We ran Boltzmann equation in r2SCAN on delafossite CuGaO2 (space group R-3m) (temperature: 300) and found that its ⟨Γ/ω⟩ (phonon BTE, r2SCAN, 300 K) is 1.71 % and its Wigner coherence term as a fraction of the total lattice thermal conductivity at 300 K (r2SCAN, Boltzmann transport) is 0.48 %.

We ran Boltzmann equation in r2SCAN on monoclinic Ag5CrGa5Mn4Te15 (space group Cm) (temperature: 300) and found that its ⟨Γ/ω⟩ (phonon BTE, r2SCAN, 300 K) is 2.42 %.

We ran Boltzmann equation in r2SCAN on orthorhombic Cs2O4Se (space group Pnma) (temperature: 300) and found that its ⟨Γ/ω⟩ (phonon BTE, r2SCAN, 300 K) is 23.50 %.

When CsPO3 (space group P-421c) (temperature: 300) is calculated with Boltzmann equation in r2SCAN, the ⟨Γ/ω⟩ (phonon BTE, r2SCAN, 300 K) is 8.90 %.

We ran Boltzmann equation in r2SCAN on Cs2WO2F4 (space group Cm) (temperature: 300) and found that its ⟨Γ/ω⟩ (phonon BTE, r2SCAN, 300 K) is 9.20 %.

When monoclinic AlB2CrO6 (space group C2/m) (temperature: 300, grain: 20) is calculated with Boltzmann equation in r2SCAN, the ⟨Γ/ω⟩ (phonon BTE, r2SCAN, 300 K) is 0.70 % and the Wigner coherence term as a fraction of the total lattice thermal conductivity at 300 K (r2SCAN, Boltzmann transport) is 0.67 %.

When triclinic Ag3As4CsHg2Se10SnTe2 (space group P1) is calculated with Boltzmann equation in r2SCAN+rVV10, the ⟨Γ/ω⟩ (phonon BTE, r2SCAN, 300 K) is 8.20 %.

We ran Boltzmann equation in r2SCAN+rVV10 on Tl3PbZrTe4I (space group C2/c) and found that its ⟨Γ/ω⟩ (phonon BTE, r2SCAN, 300 K) is 10.29 %.